At the RPBE ΔSCF on r2SCAN+rVV10 geometries level, a surface Ru atom (bonded to 6 Al and 4 Ru, and to N of the adsorbate; 0.1 Å above the adsorbate-free surface's top heavy atom) beside intact adsorbed NH3 on clean RuAl(110) surface (adsorbate coverage of 1.00 per nm²) (remark: its lab check passed, but had no case like this) shows a core-level Ru 3d5/2 binding-energy shift (relative to the substrate's own line) of 0.20 eV.